Relaxed structures from a DFT study of the etch step (*O)3SiF + HF(g) + H2O(g) → (*O)2SiF2 + *OH + H2O(g) (HF breaking the Si-O back bond, with H2O as the proton's relay) on amorphous SiO2 with 4.1 F per nm²

They can include metastable forms, forms that only their symmetry keeps from distorting, and reference structures, such as a clean host or a free molecule. Many lattices were held, and may come from another functional. Learned potentials proposed many of the starting structures, and made any amorphous part.

A slab (7 F, 9 H, 55 O and 29 Si atoms), relaxed in r2SCAN+rVV10 with the first 34 atoms held:
100
Lattice="12.0481 0 0 -0.1842 12.0409 0 0 0 25" pbc="T T F"
H 6.495 8.504 6
H 1.397 2.37 6.221
H 5.891 4.253 6.189
H 11.44 11.547 6.235
O 0.269 11.591 6.618
O 0.771 2.226 6.933
O 8.161 3.645 7.092
H 10.633 4.226 7.212
Si 6.606 3.958 7.436
Si 6.571 8.685 7.449
Si 0.771 0.764 7.654
O 7.192 10.182 7.744
H 2.94 4.14 7.884
Si 9.444 3.98 8.027
O 5.941 2.668 8.148
O 7.549 7.546 8.092
O 5.076 8.57 8.086
O 2.237 0.405 8.21
O 6.488 5.182 8.481
O 9.145 0.083 8.704
O 11.695 0.874 8.784
O 9.067 5.368 8.81
O 3.884 10.753 8.875
O 9.703 2.679 8.951
Si 7.654 6.183 8.968
Si 7.948 10.878 9.001
Si 3.326 0.06 9.347
Si 10.2 1.178 9.301
Si 4.285 9.267 9.312
O 8.806 9.659 9.647
O 2.968 8.441 9.835
O 6.863 11.426 10.101
O 5.329 9.28 10.562
O 2.308 11.819 10.685
Si 3.017 4.289 9.33
O 3.015 5.886 9.472
O 4.481 1.157 9.606
Si 5.363 2.508 9.665
O 4.376 3.737 10.004
O 1.794 3.595 10.145
O 7.301 6.462 10.518
Si 2.851 7.023 10.574
O 6.6 2.679 10.716
O 10.334 1.102 10.906
Si 9.198 9.482 11.217
O 1.399 6.792 11.276
O 11.708 3.317 11.541
O 10.69 9.99 11.487
O 4.125 7.033 11.595
Si 1.276 3.309 11.653
O 9.004 7.968 11.74
Si 7.098 11.483 11.712
O 9.039 3.182 11.777
Si 10.451 2.374 11.913
Si 4.965 8.408 11.925
Si 7.591 2.456 11.966
Si 7.66 7.09 11.952
Si 2.006 0.29 12.136
O 7.899 0.878 12.078
O 8.192 10.378 12.094
O 1.898 1.925 12.229
O 0.312 11.812 12.317
F 4.644 1.623 12.36
O 6.4 7.953 12.526
O 1.717 4.576 12.636
Si 1.158 6.122 12.735
O 5.873 11.243 12.741
Si 11.425 10.604 12.788
H 4.452 2.391 12.942
O 3.974 9.249 12.881
O 7.977 5.921 13.019
O 11.689 6.099 13.33
O 0.25 9.358 13.342
O 2.69 11.584 13.284
O 10.752 1.835 13.396
O 7.085 2.852 13.469
H 3.473 4.132 13.53
O 1.914 7.163 13.738
O 4.218 3.58 13.809
H 5.003 4.138 13.83
O 10.371 11.254 13.858
Si 3.343 10.271 13.975
Si 10.277 0.709 14.443
Si 1.134 8.471 14.369
Si 5.899 11.354 14.374
Si 8.531 5.663 14.499
F 9.182 4.228 14.574
O 8.75 1.07 14.817
Si 7.373 1.915 14.787
O 6.196 0.825 14.893
Si 11.286 6.483 14.877
O 9.689 6.7 14.931
O 2.28 9.464 14.91
F 7.115 10.507 14.912
O 4.535 10.74 14.947
O 0.047 7.799 15.38
F 7.336 5.744 15.507
F 11.139 0.846 15.749
F 11.686 5.278 15.805
F 7.281 2.861 16.033

A slab (7 F, 9 H, 55 O and 29 Si atoms), relaxed in r2SCAN+rVV10 with the first 34 atoms held:
100
Lattice="12.0481 0 0 -0.1842 12.0409 0 0 0 25" pbc="T T F"
H 6.495 8.504 6
H 1.397 2.37 6.221
H 5.891 4.253 6.189
H 11.44 11.547 6.235
O 0.269 11.591 6.618
O 0.771 2.226 6.933
O 8.161 3.645 7.092
H 10.633 4.226 7.212
Si 6.606 3.958 7.436
Si 6.571 8.685 7.449
Si 0.771 0.764 7.654
O 7.192 10.182 7.744
H 2.94 4.14 7.884
Si 9.444 3.98 8.027
O 5.941 2.668 8.148
O 7.549 7.546 8.092
O 5.076 8.57 8.086
O 2.237 0.405 8.21
O 6.488 5.182 8.481
O 9.145 0.083 8.704
O 11.695 0.874 8.784
O 9.067 5.368 8.81
O 3.884 10.753 8.875
O 9.703 2.679 8.951
Si 7.654 6.183 8.968
Si 7.948 10.878 9.001
Si 3.326 0.06 9.347
Si 10.2 1.178 9.301
Si 4.285 9.267 9.312
O 8.806 9.659 9.647
O 2.968 8.441 9.835
O 6.863 11.426 10.101
O 5.329 9.28 10.562
O 2.308 11.819 10.685
Si 2.941 4.27 9.347
O 2.965 5.868 9.487
Si 5.342 2.521 9.643
O 4.477 1.152 9.658
O 4.305 3.703 10.006
O 1.705 3.587 10.182
O 7.351 6.488 10.522
Si 2.863 7.022 10.582
O 6.583 2.677 10.655
O 10.279 1.037 10.903
Si 9.272 9.537 11.2
O 1.445 6.79 11.34
O 10.827 9.901 11.382
O 4.155 7.035 11.569
Si 1.28 3.245 11.721
Si 7.166 11.564 11.71
O 9.041 3.139 11.844
O 11.722 3.077 11.807
O 9.002 8.063 11.783
Si 4.996 8.396 11.919
Si 10.363 2.206 12.031
Si 7.503 2.587 11.994
Si 7.701 7.117 11.962
O 8.412 10.603 12.053
Si 2.059 0.277 12.15
O 7.728 0.998 12.183
O 2.055 1.907 12.243
O 0.364 11.804 12.325
O 6.426 7.958 12.524
O 1.734 4.528 12.664
Si 11.638 10.432 12.67
Si 1.219 6.082 12.778
O 5.993 11.133 12.754
O 4.029 9.237 12.905
O 8.067 5.958 13.01
O 0.611 9.237 13.051
O 6.837 3.272 13.266
H 5.955 3.708 13.312
O 11.739 6.105 13.337
O 2.799 11.605 13.273
H 3.726 4.499 13.397
O 10.406 1.487 13.472
O 4.635 4.645 13.691
O 2.02 7.052 13.826
O 10.664 10.87 13.895
Si 3.435 10.291 13.985
Si 1.276 8.443 14.303
Si 6.126 11.047 14.378
Si 10.693 0.317 14.535
F 9.34 4.184 14.455
Si 8.617 5.58 14.461
H 4.58 4.851 14.63
F 7.059 9.835 14.767
Si 11.331 6.548 14.865
O 2.36 9.476 14.909
O 4.639 10.786 14.94
O 6.934 0.331 15.033
O 9.73 6.655 14.959
O 0.047 7.937 15.248
F -0.002 0.661 15.271
F 7.436 5.55 15.491
O 9.521 0.282 15.63
F 11.846 5.432 15.851
Si 8.065 0.756 16.095
F 8.015 2.31 16.281
F 7.756 0.094 17.483

A slab (7 F, 9 H, 55 O and 29 Si atoms), relaxed in r2SCAN+rVV10 with the first 34 atoms held:
100
Lattice="12.0481 0 0 -0.1842 12.0409 0 0 0 25" pbc="T T F"
H 6.495 8.504 6
H 1.397 2.37 6.221
H 5.891 4.253 6.189
H 11.44 11.547 6.235
O 0.269 11.591 6.618
O 0.771 2.226 6.933
O 8.161 3.645 7.092
H 10.633 4.226 7.212
Si 6.606 3.958 7.436
Si 6.571 8.685 7.449
Si 0.771 0.764 7.654
O 7.192 10.182 7.744
H 2.94 4.14 7.884
Si 9.444 3.98 8.027
O 5.941 2.668 8.148
O 7.549 7.546 8.092
O 5.076 8.57 8.086
O 2.237 0.405 8.21
O 6.488 5.182 8.481
O 9.145 0.083 8.704
O 11.695 0.874 8.784
O 9.067 5.368 8.81
O 3.884 10.753 8.875
O 9.703 2.679 8.951
Si 7.654 6.183 8.968
Si 7.948 10.878 9.001
Si 3.326 0.06 9.347
Si 10.2 1.178 9.301
Si 4.285 9.267 9.312
O 8.806 9.659 9.647
O 2.968 8.441 9.835
O 6.863 11.426 10.101
O 5.329 9.28 10.562
O 2.308 11.819 10.685
Si 3.017 4.289 9.33
O 3.017 5.886 9.472
O 4.481 1.157 9.608
Si 5.363 2.508 9.665
O 4.376 3.736 10.004
O 1.793 3.598 10.145
O 7.301 6.463 10.518
Si 2.851 7.023 10.573
O 6.601 2.681 10.715
O 10.335 1.101 10.906
Si 9.197 9.482 11.218
O 1.399 6.791 11.274
O 11.709 3.316 11.542
O 10.688 9.991 11.488
O 4.123 7.034 11.596
Si 1.276 3.31 11.652
O 9.003 7.968 11.742
Si 7.098 11.484 11.712
O 9.041 3.182 11.774
Si 10.451 2.373 11.913
Si 4.964 8.408 11.925
Si 7.593 2.456 11.965
Si 7.659 7.09 11.953
Si 2.005 0.291 12.136
O 7.9 0.878 12.076
O 8.19 10.378 12.095
O 1.9 1.926 12.227
O 0.311 11.815 12.317
F 4.651 1.634 12.366
O 6.398 7.952 12.527
O 1.716 4.576 12.637
Si 1.158 6.123 12.733
O 5.872 11.246 12.74
Si 11.424 10.606 12.788
H 4.464 2.402 12.946
O 3.973 9.25 12.88
O 7.974 5.922 13.021
O 11.689 6.101 13.329
O 0.251 9.36 13.34
O 2.689 11.585 13.283
O 10.751 1.835 13.397
O 7.09 2.854 13.468
H 3.453 4.123 13.539
O 1.915 7.165 13.734
O 4.221 3.598 13.81
H 4.986 4.186 13.811
O 10.37 11.254 13.859
Si 3.343 10.273 13.975
Si 10.275 0.709 14.444
Si 1.134 8.473 14.367
Si 5.897 11.36 14.374
Si 8.532 5.665 14.499
F 9.188 4.231 14.572
O 8.749 1.069 14.816
Si 7.373 1.918 14.786
O 6.194 0.831 14.892
Si 11.286 6.486 14.876
O 9.689 6.705 14.929
O 2.279 9.465 14.909
F 7.114 10.517 14.914
O 4.534 10.742 14.946
O 0.047 7.802 15.379
F 7.341 5.742 15.511
F 11.137 0.845 15.751
F 11.683 5.281 15.806
F 7.287 2.864 16.032

A slab (7 F, 9 H, 55 O and 29 Si atoms), relaxed in r2SCAN+rVV10 with the first 34 atoms held:
100
Lattice="12.0481 0 0 -0.1842 12.0409 0 0 0 25" pbc="T T F"
H 6.495 8.504 6
H 1.397 2.37 6.221
H 5.891 4.253 6.189
H 11.44 11.547 6.235
O 0.269 11.591 6.618
O 0.771 2.226 6.933
O 8.161 3.645 7.092
H 10.633 4.226 7.212
Si 6.606 3.958 7.436
Si 6.571 8.685 7.449
Si 0.771 0.764 7.654
O 7.192 10.182 7.744
H 2.94 4.14 7.884
Si 9.444 3.98 8.027
O 5.941 2.668 8.148
O 7.549 7.546 8.092
O 5.076 8.57 8.086
O 2.237 0.405 8.21
O 6.488 5.182 8.481
O 9.145 0.083 8.704
O 11.695 0.874 8.784
O 9.067 5.368 8.81
O 3.884 10.753 8.875
O 9.703 2.679 8.951
Si 7.654 6.183 8.968
Si 7.948 10.878 9.001
Si 3.326 0.06 9.347
Si 10.2 1.178 9.301
Si 4.285 9.267 9.312
O 8.806 9.659 9.647
O 2.968 8.441 9.835
O 6.863 11.426 10.101
O 5.329 9.28 10.562
O 2.308 11.819 10.685
Si 3.017 4.291 9.33
O 3.014 5.888 9.472
O 4.482 1.155 9.617
Si 5.364 2.508 9.666
O 4.374 3.733 9.998
O 1.791 3.604 10.149
O 7.301 6.463 10.517
Si 2.85 7.024 10.575
O 6.593 2.672 10.728
O 10.334 1.097 10.905
Si 9.194 9.479 11.217
O 1.397 6.794 11.276
O 11.703 3.313 11.538
O 10.687 9.989 11.484
O 4.119 7.038 11.597
Si 1.269 3.312 11.653
O 9.001 7.966 11.742
Si 7.099 11.484 11.712
O 9.037 3.181 11.772
Si 10.445 2.37 11.911
Si 4.965 8.406 11.925
Si 7.591 2.453 11.974
Si 7.657 7.087 11.953
Si 2.003 0.294 12.133
O 7.907 0.875 12.078
O 8.188 10.375 12.096
O 1.899 1.929 12.226
O 0.308 11.817 12.31
F 4.663 1.661 12.436
O 6.399 7.951 12.528
O 1.693 4.577 12.646
Si 1.146 6.127 12.732
O 5.871 11.255 12.741
H 4.547 2.545 12.831
Si 11.43 10.602 12.779
O 3.978 9.253 12.882
O 7.985 5.919 13.018
O 4.427 3.971 13.325
O 11.674 6.117 13.324
O 0.266 9.359 13.322
O 2.685 11.586 13.281
O 10.746 1.83 13.394
H 3.518 4.287 13.428
O 7.116 2.834 13.49
O 1.908 7.157 13.742
O 10.384 11.243 13.861
Si 3.341 10.275 13.972
H 4.905 4.172 14.137
Si 10.295 0.699 14.444
Si 1.134 8.475 14.363
Si 5.898 11.352 14.375
Si 8.536 5.65 14.494
F 9.21 4.224 14.563
O 8.772 1.044 14.841
Si 7.401 1.896 14.8
O 6.215 0.815 14.916
Si 11.279 6.496 14.874
O 9.681 6.697 14.944
O 2.279 9.465 14.908
F 7.104 10.487 14.905
O 4.528 10.749 14.947
O 0.034 7.818 15.372
F 7.34 5.701 15.504
F 11.175 0.844 15.739
F 11.703 5.296 15.8
F 7.306 2.843 16.049

A slab (7 F, 7 H, 54 O and 29 Si atoms), relaxed in r2SCAN+rVV10 with the first 34 atoms held:
97
Lattice="12.0481 0 0 -0.1842 12.0409 0 0 0 25" pbc="T T F"
H 6.495 8.504 6
H 1.397 2.37 6.221
H 5.891 4.253 6.189
H 11.44 11.547 6.235
O 0.269 11.591 6.618
O 0.771 2.226 6.933
O 8.161 3.645 7.092
H 10.633 4.226 7.212
Si 6.606 3.958 7.436
Si 6.571 8.685 7.449
Si 0.771 0.764 7.654
O 7.192 10.182 7.744
H 2.94 4.14 7.884
Si 9.444 3.98 8.027
O 5.941 2.668 8.148
O 7.549 7.546 8.092
O 5.076 8.57 8.086
O 2.237 0.405 8.21
O 6.488 5.182 8.481
O 9.145 0.083 8.704
O 11.695 0.874 8.784
O 9.067 5.368 8.81
O 3.884 10.753 8.875
O 9.703 2.679 8.951
Si 7.654 6.183 8.968
Si 7.948 10.878 9.001
Si 3.326 0.06 9.347
Si 10.2 1.178 9.301
Si 4.285 9.267 9.312
O 8.806 9.659 9.647
O 2.968 8.441 9.835
O 6.863 11.426 10.101
O 5.329 9.28 10.562
O 2.308 11.819 10.685
Si 2.957 4.271 9.35
O 2.985 5.868 9.497
Si 5.345 2.513 9.638
O 4.483 1.146 9.658
O 4.327 3.704 10.007
O 1.722 3.58 10.173
O 7.331 6.462 10.525
O 6.614 2.638 10.632
Si 2.865 7.024 10.59
O 10.265 1.058 10.907
Si 9.228 9.51 11.214
O 1.445 6.8 11.34
O 10.762 9.916 11.436
O 4.158 7.043 11.583
Si 1.28 3.258 11.714
Si 7.131 11.543 11.709
O 11.712 3.109 11.76
O 9.001 8.012 11.759
Si 7.54 2.531 11.949
O 9.034 3.169 11.879
Si 4.99 8.41 11.928
Si 10.377 2.23 12.03
Si 7.679 7.104 11.959
Si 2.029 0.275 12.143
O 8.285 10.492 12.083
O 7.809 0.96 12.169
O 2.01 1.898 12.228
O 0.336 11.79 12.289
O 6.429 7.98 12.525
O 1.705 4.533 12.651
Si 11.599 10.447 12.706
O 5.873 11.299 12.711
Si 1.224 6.08 12.78
O 4.034 9.254 12.913
O 8.009 5.959 13.045
O 0.56 9.246 13.099
O 6.721 3.149 13.198
O 11.738 6.117 13.34
O 2.763 11.599 13.268
O 10.421 1.554 13.486
O 2.019 7.067 13.815
O 10.649 10.937 13.93
F 4.293 2.704 13.977
Si 3.416 10.297 13.989
Si 1.27 8.438 14.32
Si 5.921 11.54 14.334
Si 5.805 2.585 14.39
Si 10.791 0.398 14.557
Si 8.444 5.828 14.583
O 6.153 1.058 14.729
F 8.803 4.324 14.881
Si 11.32 6.553 14.861
O 9.726 6.741 14.93
O 2.358 9.472 14.916
O 4.604 10.843 14.938
F 7.199 10.854 14.926
F 0.206 0.737 15.07
O 0.069 7.907 15.288
F 7.263 6.258 15.516
F 6.034 3.466 15.664
O 9.745 0.378 15.774
F 11.734 5.394 15.844
H 9.509 1.208 16.194

A slab (7 F, 7 H, 54 O and 29 Si atoms), relaxed in r2SCAN+rVV10 with the first 34 atoms held:
97
Lattice="12.0481 0 0 -0.1842 12.0409 0 0 0 25" pbc="T T F"
H 6.495 8.504 6
H 1.397 2.37 6.221
H 5.891 4.253 6.189
H 11.44 11.547 6.235
O 0.269 11.591 6.618
O 0.771 2.226 6.933
O 8.161 3.645 7.092
H 10.633 4.226 7.212
Si 6.606 3.958 7.436
Si 6.571 8.685 7.449
Si 0.771 0.764 7.654
O 7.192 10.182 7.744
H 2.94 4.14 7.884
Si 9.444 3.98 8.027
O 5.941 2.668 8.148
O 7.549 7.546 8.092
O 5.076 8.57 8.086
O 2.237 0.405 8.21
O 6.488 5.182 8.481
O 9.145 0.083 8.704
O 11.695 0.874 8.784
O 9.067 5.368 8.81
O 3.884 10.753 8.875
O 9.703 2.679 8.951
Si 7.654 6.183 8.968
Si 7.948 10.878 9.001
Si 3.326 0.06 9.347
Si 10.2 1.178 9.301
Si 4.285 9.267 9.312
O 8.806 9.659 9.647
O 2.968 8.441 9.835
O 6.863 11.426 10.101
O 5.329 9.28 10.562
O 2.308 11.819 10.685
Si 2.938 4.271 9.349
O 2.963 5.868 9.496
Si 5.336 2.52 9.637
O 4.478 1.149 9.658
O 4.306 3.703 10.005
O 1.706 3.577 10.177
O 7.357 6.488 10.523
Si 2.862 7.024 10.591
O 6.581 2.666 10.65
O 10.262 1.037 10.904
Si 9.281 9.543 11.199
O 1.449 6.8 11.355
O 10.833 9.909 11.385
O 4.162 7.036 11.574
Si 1.283 3.251 11.724
Si 7.164 11.555 11.709
O 11.723 3.064 11.795
O 9.009 8.068 11.779
O 9.039 3.142 11.857
Si 4.997 8.402 11.922
Si 10.367 2.204 12.033
Si 7.514 2.578 11.972
Si 7.707 7.127 11.961
O 8.418 10.608 12.051
Si 2.06 0.281 12.15
O 7.709 0.995 12.191
O 2.058 1.909 12.24
O 0.364 11.808 12.332
O 6.432 7.971 12.519
O 1.711 4.53 12.656
Si 11.641 10.435 12.678
Si 1.23 6.08 12.795
O 5.994 11.124 12.754
O 4.032 9.241 12.907
O 8.068 5.98 13.021
O 0.612 9.244 13.064
O 6.837 3.332 13.228
O 2.807 11.611 13.269
H 5.891 3.272 13.376
O 11.75 6.116 13.361
O 10.397 1.487 13.473
O 2.031 7.064 13.832
O 10.659 10.876 13.899
Si 3.437 10.295 13.987
Si 1.286 8.447 14.313
Si 6.127 11.048 14.38
Si 10.687 0.32 14.541
F 9.311 4.217 14.475
Si 8.616 5.627 14.481
F 7.068 9.847 14.777
Si 11.339 6.564 14.885
O 2.365 9.488 14.914
O 4.642 10.793 14.94
O 6.926 0.348 15.016
O 9.739 6.696 14.959
F -0.011 0.667 15.278
O 0.063 7.948 15.269
F 7.442 5.622 15.514
O 9.51 0.29 15.631
F 11.818 5.448 15.887
Si 8.055 0.782 16.082
F 8.002 2.34 16.229
F 7.732 0.146 17.478
